intermetallic Au₄Cu₅Zn (space group C2/m, #12), (100) surface, 13.4 Å thick layer by DFT (r2SCAN) → surface energy 1.3 J/m²
Cs₂KIrO₆ (cesium potassium iridium oxide) (space group Fm3̄m, #225), F(O), substitution level 1/24 by DFT (r2SCAN) → net spin moment of the cell 0.945 μB, largest spin moment on one atom 0.357 μB
MgHgZn2Te4 (space group P3m1), (11-20) surface, 6.6 Å film by hybrid DFT (HSE06) → theoretical band gap 2.6 eV
Hf₆CN₅ (space group Cmmm, #65) by DFT-PBEsol → elastic Debye temperature 521.7 K